DFT results

T-phase (P42/nmc) HfO2 (100) film with 8 layers of metal ions and vacuum on both sides, indexing cell 3.6 Å × 3.6 Å × 5.2 Å, O-to-NH substitution density of 1 per 37 Å² per side | r²SCAN+rVV10 (remark: not checked against measurements; it may have no barrier to the lower form; only metastable) | eff. coordination no., cation layer 3 from the surface, avg. of both faces 7.2